Computed values

Task: estimate the r2SCAN+U+rVV10 result for RbKFe2Cl8 (C2/m).
Answer: m$_e$* (⊥ bc) 34 m₀ and electron mass parallel to the c-axis 49 m₀